Calculations on the wet-etch step in which HF2⁻, with NH4⁺ present, breaks the Si-Si bond of SiHF-Si on an edge of a ten-atom silicon cluster terminated by H (cluster model of the (100) Si face), in aqueous solution (3 further explicit waters, etchant at 1 mol/L, its parts already together, associative path) with LC-ωPBE-D3(BJ)/SMD//B3LYP-D4 (remark: this method missed its lab check; the change with temperature is unreliable) yield a log10 of the Eyring rate constant per bond (s⁻¹) at 80 °C and 1 M preassociated etchant of -0.5. Calculations on the aqueous cleavage of the Mo-N bond of MoO2(OH)-NHMoO2OH (a cluster model of the oxidised surface of a nitride of Mo) by HF (3 further explicit waters, etchant at 1 mol/L, a path on which the metal first binds the new group) with r2SCAN-D4/SMD//B3LYP-D4 (remark: this method missed its lab check; the change with temperature is unreliable; the metal has fewer neighbors than in many solids, so may react far more easily than its film; the metal may hold too few waters; ωB97M-V's barriers on metals are below measured ones; forms with a further bridge, which can be much lower, were left out) yield a log10 of the pseudo-first-order Eyring rate constant per bond in s⁻¹ at 80 °C and 1 mol/L etchant of 11.1. With PBE0-D3(BJ)/SMD//B3LYP-D4, we obtain for HF2⁻ attack on a SiH2(OH)-Ge(SiH3)3 cluster representing SiGe with Si–Ge bond rupture in aqueous medium (3 further explicit waters, etchant at 1 mol/L, associative path) (remark: this method missed its lab check; the change with temperature is unreliable; rough, as its top isn't a saddle; ωB97M-V's barriers for Ge and SiGe are far above those from measured etch rates) a log10 of the pseudo-first-order Eyring rate constant per bond in s⁻¹ at 80 °C and 1 mol/L etchant of 4.7. With r2SCAN-D4/SMD//B3LYP-D4, we obtain for the Ge–H bond of the SiGe model cluster GeH(SiH3)2–H oxidized by aqueous CH3C(O)OOH in the presence of HF (3 further explicit waters, etchant at 1 mol/L, its parts already together, one-step oxidation) (remark: this method missed its lab check; the change with temperature is unreliable; B3LYP-D4 and ωB97M-V disagree, so the saddle may be misplaced; ωB97M-V's barriers for Ge and SiGe are far above those from measured etch rates) a log10 of the Eyring rate constant per bond (s⁻¹) at 80 °C and 1 M preassociated etchant of 1.8.